| crystal | symmetry | case | functional | remark | result |
|---|---|---|---|---|---|
| Sn₃Pb₅ | P4̄3m | - | SG4 | - | near-Fermi-level density of states (DOS, window half-width ≈ 0.4 eV) 0.229 states/eV per atom; highest Gamma-point phonon wavenumber of the calculated cell 141.6 cm-1; mixing enthalpy (reference states: Sn and Pb, both in space group Fd3̄m) 27.42 meV per atom |
| Ba₂SrCu₃O₆ | C2/m | (100)-plane biaxial strain: +2.4%, cell clamped out of plane | PBEsol | doubtful: the average over energy may be far from the value at the Fermi level itself, and can even change the other way | near-Fermi-level density of states (DOS, window half-width ≈ 0.4 eV) 0.352 states/eV per atom |
| Cr₄Te₅Se₃ | R3 | - | PBEsol | - | near-Fermi-level density of states (DOS, window half-width ≈ 0.4 eV) 0.567 states/eV per atom; spin polarization around the Fermi energy -5.67 %; Voigt–Reuss–Hill shear modulus 47.92 GPa; isotropic Young's modulus in the Voigt–Reuss–Hill (VRH) scheme 118.2 GPa; highest Gamma-point phonon wavenumber of the calculated cell 268.4 cm-1; maximum local spin moment 2.684 Bohr magnetons |
| ZrSSe | Pmn2₁ | at the lattice parameters of TiSSe | r2SCAN+rVV10 | - | near-Fermi-level density of states (DOS, window half-width ≈ 0.4 eV) 0.130 states/eV per atom |
| InB₂N₂P | P3m1 | - | HSE06+D3(BJ) | doubtful: it relaxed to a cell whose proportions differ from the given one's by over 8% | near-Fermi-level density of states (DOS, window half-width ≈ 0.4 eV) 0.062 states/eV per atom; Voigt–Reuss–Hill shear modulus 50.15 GPa; isotropic Young's modulus in the Voigt–Reuss–Hill (VRH) scheme 125.9 GPa; C11 417.5 GPa; C12 139.8 GPa; C13 6.01 GPa |
| Ta10VMo | I4/mmm | - | LDA | - | near-Fermi-level density of states (DOS, window half-width ≈ 0.4 eV) 1.291 states/eV per atom |
| WGe₅C₆ | C222 | - | HSE06 | - | near-Fermi-level density of states (DOS, window half-width ≈ 0.4 eV) 0.258 states/eV per atom |
| Mg6Ti2NbPb3 | C2/m | - | HSE06 | - | near-Fermi-level density of states (DOS, window half-width ≈ 0.4 eV) 0.443 states/eV per atom; ΔE_mix vs. P4/mmm Mg₂TiPb and P4/mmm Mg₂NbPb -0.915 meV per atom |
| TaAsO | P21/c | - | TM | - | near-Fermi-level density of states (DOS, window half-width ≈ 0.4 eV) 0.379 states/eV per atom |
| Y₄HfZrP₆ | Cmmm | - | rSCAN | - | near-Fermi-level density of states (DOS, window half-width ≈ 0.4 eV) 0.253 states/eV per atom |
| LiLaCoCu | C2 | - | r2SCAN | - | near-Fermi-level density of states (DOS, window half-width ≈ 0.4 eV) 0.558 states/eV per atom; highest Gamma-point phonon wavenumber of the calculated cell 314.5 cm-1 |
| BaPdSn₃ | Fmm2 | - | SOGGA11 | - | near-Fermi-level density of states (DOS, window half-width ≈ 0.4 eV) 0.403 states/eV per atom |
| Zr₄V₃CrGe₄ | C2/m | - | r2SCAN | - | near-Fermi-level density of states (DOS, window half-width ≈ 0.4 eV) 0.477 states/eV per atom |
| HfZr₃Sb₂ | P1 | - | r2SCAN | - | near-Fermi-level density of states (DOS, window half-width ≈ 0.4 eV) 0.626 states/eV per atom; ΔE_mix vs. I4/mmm Zr₂Sb and I4/mmm Hf₂Sb 0.371 meV per atom |
| PtNiCuRu | Pmmm | - | HSEsol | - | near-Fermi-level density of states (DOS, window half-width ≈ 0.4 eV) 0.931 states/eV per atom; highest Gamma-point phonon wavenumber of the calculated cell 297.3 cm-1 |
| HfZrTi₂Ta₄Ge₄ | Amm2 | - | optB86b-vdW | - | near-Fermi-level density of states (DOS, window half-width ≈ 0.4 eV) 0.573 states/eV per atom |
| Mg₂CdSc₆In₃ | C2/m | biaxial ε_∥ = +2.4%, (100) plane | r2SCAN-L | - | near-Fermi-level density of states (DOS, window half-width ≈ 0.4 eV) 0.874 states/eV per atom; strain energy 6.812 meV per atom; direction-averaged in-plane stress σ_ip (positive for tension) 1.873 GPa |
| Ta2TiCN2 | Ama2 | - | HISS+SOC | - | near-Fermi-level density of states (DOS, window half-width ≈ 0.4 eV) 0.239 states/eV per atom |
| Mg₄Sc₄CoNi | Cmmm | - | r2SCAN | - | near-Fermi-level density of states (DOS, window half-width ≈ 0.4 eV) 0.564 states/eV per atom; spin polarization around the Fermi energy -5.08 %; highest Gamma-point phonon wavenumber of the calculated cell 267.4 cm-1; maximum local spin moment 1.494 Bohr magnetons; ΔE_mix vs. I4/mmm Mg₂Sc₂Co and I4/mmm Mg₂Sc₂Ni 11.59 meV per atom |
| MoRuRhSi | I4/mmm | - | MS-PBEl | - | near-Fermi-level density of states (DOS, window half-width ≈ 0.4 eV) 0.388 states/eV per atom |
| Ta₈CoSi₃ | P422 | - | OFR2 | - | near-Fermi-level density of states (DOS, window half-width ≈ 0.4 eV) 0.649 states/eV per atom |
| LuSbO2 | C2/m | - | r2SCAN+D3(BJ)-ATM | - | near-Fermi-level density of states (DOS, window half-width ≈ 0.4 eV) 0.176 states/eV per atom |
| Ba₃FeBi₂O₉ | P3̄m1 | sheared by +2.25% between the [112̄0] and [11̄00] axes | HISS | - | near-Fermi-level density of states (DOS, window half-width ≈ 0.4 eV) 0.058 states/eV per atom; spin polarization around the Fermi energy -37.56 %; maximum local spin moment 4.184 Bohr magnetons; strain energy 1.904 meV per atom; τ 1.867 GPa |
| rutile tungsten dioxide | - | - | LDA | - | near-Fermi-level density of states (DOS, window half-width ≈ 0.4 eV) 0.260 states/eV per atom |